DFT results

formula & symmetry & method & mixing energy relative to Pd2Ga2Al and Pd2Ga2Cd in the P-3m1 structure [meV per atom] \\
\hline
Pd6Ga6AlCd2 & R-3, No. 148 & GGA-PBEsol & -3.142 \\